PET-OMat-S (machine-learned potential) gives NaInTe (Cmcm, No. 63) a heat of formation of -0.6 eV/atom. mBJ gives Ba2UCdO6 (Fm-3m) a theoretical Eg of 2.0 eV. r2SCAN+rVV10 predicts that SiBiS (C2/m) has a volume per atom of 26 Å3/atom. PET-OMat-S (machine-learned potential) gives Pt₃CuGe₆ (R-3m, No. 166) a heat of formation of -0.3 eV/atom. HSE06 gives ReAu3Cu (C2/c) (-3% biaxial strain in the (100) plane) a theoretical Eg of 0.0 eV. PET-OMat-S (machine-learned potential) predicts that Fe₂Pd₃Ni₃ (Pm, No. 6) (-0.75% biaxial strain in the (001) plane) has an E_strained − E_unstrained of 1.436 meV/atom and a mean in-plane normal stress in the tension-positive convention of -2.420 GPa. PBEsol+DMFT gives MnFePtNi5 (Amm2) (+3% uniaxial strain along [100], other dimensions held) a largest long-lived d-shell local moment in the paramagnetic state of 3.602 μ_B and a maximum instantaneous local moment of a d shell of 3.753 μ_B. LDA gives CrSCl (P3m1) (at 2 GPa) a theoretical Eg of 0.5 eV.